GFN1-xTB (tight binding) gives GaAl4P5 (Cm) (-2% biaxial strain in the (001) plane) an E(ε) − E(0) of 6.921 meV per atom and a mean biaxial stress (tension positive) of -2.616 GPa.
DFT-PBEsol predicts that orthorhombic CaMgSi (Pnma) (-2.25% biaxial strain in the (001) plane, other dimensions held) has an E(ε) − E(0) of 10.22 meV per atom and a mean biaxial stress (tension positive) of -3.364 GPa.
PET-OMAD-S (machine-learned potential) gives orthorhombic InSbPAs (Pmm2) (-0.75% biaxial strain in the (010) plane) an E(ε) − E(0) of 0.883 meV per atom and a mean biaxial stress (tension positive) of -0.927 GPa.
r²SCAN+D3(BJ) gives rhombohedral MoSTe (R3m) (-0.8% biaxial strain in the (0001) plane) an E(ε) − E(0) of 1.946 meV per atom and a mean biaxial stress (tension positive) of -1.726 GPa.